Computed values

Formula	Space group	System	Theory	Remark	ΔH_f (E_F = E_VBM + E_g/2) [eV]
Zn₂SnO₄ (zinc tin oxide)	#65	Sb_Sn, at the chemical potential limit most favorable to the defect	r2SCAN with HSE06 band edges	further charges may be stable	-1.06
Zr₃N₄ (zirconium nitride)	#62	O_N, Wyckoff 4c, x = 0.01, y = 0.25, z = 0.77, at equilibrium with the competing phases the host would decompose into	r2SCAN with HSE06 band edges	further charges may be stable	-0.44
antiferrodistortive SrTiO₃	-	Ni_Ti, at the chemical potential limit most favorable to the defect	r2SCAN with HSE06 band edges	further charges may be stable; By its imaginary polar vibration the perfect crystal would distort at 0 K, and these numbers are for the undistorted form	0.22
ZnTa2O6	Pbcn	interstitial Zn, in the growth that favours it most	r2SCAN with HSE06 band edges	further charges may be stable	-1.08
CuNbO3	C2/m	interstitial O, in the growth that favours it most	r2SCAN with HSE06 band edges	-	1.05
UO₃ (uranium oxide)	#221	Cuᵢ, in equilibrium with the host's decomposition products	r2SCAN with HSE06 band edges	further charges may be stable; The perfect crystal gains by a distortion that a defect or a carrier set off in another calculation, so it is probably unstable at 0 K, and these numbers are for the undistorted form	-0.14
Ca2ZnN2	I4/mmm	Mn on Zn's site, in the growth that favours it most	r2SCAN with HSE06 band edges	further charges may be stable	0.93
BaMg₃TiN₄ (barium magnesium titanium nitride)	#8	K_Ba, at the chemical potential limit most favorable to the defect	r2SCAN with HSE06 band edges	further charges may be stable	0.88
Ba₂TiSnO₆ (barium titanium tin oxide)	#225	Hᵢ, at the chemical potential limit most favorable to the defect	r2SCAN with HSE06 band edges	further charges may be stable	0.79
ordered Mg₀.₂Zn₀.₈O	#156	Znᵢ, at the chemical potential limit most favorable to the defect	r2SCAN with HSE06 band edges	further charges may be stable	0.98
LaNbO₄ (lanthanum niobium oxide)	#88	F_O, at the chemical potential limit most favorable to the defect	r2SCAN with HSE06 band edges	further charges may be stable	-0.18
ordered Mg₀.₁₂₅Zn₀.₈₇₅O	#156	Cl_O, Wyckoff 1b, x = 1/3, y = 2/3, z = 0.88, at the chemical potential limit most favourable to the defect	r2SCAN with HSE06 band edges	further charges may be stable	-0.48
CuInW₂O₈ (copper indium tungsten oxide)	#15	W_In, at the chemical potential limit most favorable to the defect	r2SCAN with HSE06 band edges	-	3.12
zincite (ZnO)	-	Znᵢ, at the chemical potential limit most favorable to the defect	r2SCAN with HSE06 band edges	further charges may be stable	0.63
Ba2Y(CO3)2F3	Pbcn	La on Ba's site, in the growth that favours it most	r2SCAN with HSE06 band edges	-	0.78
ordered Mg₀.₅Cd₀.₅O	#8	Pr_Cd, 2a site at x = 0.51, y = 0, z = 0.51, growth conditions giving the lowest defect formation energy	r2SCAN with HSE06 band edges	further charges may be stable	-0.43